Within PBEsol, tetragonal Fe$_{5}$GaAl$_{2}$ (P4/mmm, no. 123) is found to have a formation energy per atom of -0.2 eV atom⁻¹. Ti3Al3CN5 (P3m1) was studied in r²SCAN+rVV10 (remark: doubtful: it includes the strain energy of another functional's geometry), where its formation energy per atom equals -1.5 eV atom⁻¹.